With hybrid DFT (HSE06), we obtain for TiRu2RhAl2 [Cmmm] (+2.4% uniaxial strain along [010], other dimensions held) a lowest zone-center optical phonon frequency (negative if imaginary) of 135.7 cm⁻¹. Calculations on orthorhombic elemental silicon (Si) [Pbam] with DFT (r2SCAN) yield a lowest zone-center optical phonon frequency (negative if imaginary) of 97.97 cm⁻¹, an average lattice thermal conductivity at 300 K of 64.12 W m-1 K-1 and an isotopically pure lattice thermal conductivity κ_pure at 300 K, averaged over x, y and z of 66.51 W m-1 K-1. In the lab, Si (diamond cubic, Fd-3m) shows a thermal conductivity of 150 W/(m K) (300 K). With DFT-PBEsol, we obtain for orthorhombic SrO3 [Aea2] a lowest zone-center optical phonon frequency (negative if imaginary) of 58.23 cm⁻¹, an average ε∞ of 3.103 and a mean long-wavelength refractive index of 1.762. Calculations on orthorhombic HfScCoNi [Amm2] with SevenNet-0 (machine-learned potential) yield a lowest zone-center optical phonon frequency (negative if imaginary) of 81.71 cm⁻¹.